With transition-state theory on rev-vdW-DF2//r²SCAN+rVV10 (no better than guessing on published processes), we obtain for the initial uptake of bis(cyclopentadienyl)ruthenium with no inhibitor on bare Cu(111) versus methylated amorphous SiO$_{2}$ (SiOCH model) with 2.8 Si-CH$_{3}$ per nm² and 1.4 OH per nm² (precursor at 10 Pa) (remark: this method missed its lab check on sticking probabilities; first steps on ideal surfaces, not a film's selectivity; one patch of a glass that a learned potential made; the slab may have a lower form; this approach missed its lab check on selectivity; uptake on Cu(111) may be too high; uptake on SiOCH may be too low) an orders of magnitude by which uptake on Cu(111) is faster than on SiOCH at 150 °C of 14.1, an orders of magnitude by which uptake on Cu(111) is faster than on SiOCH at 250 °C of 10.6 and an orders of magnitude by which uptake on Cu(111) is faster than on SiOCH at 350 °C of 8.5.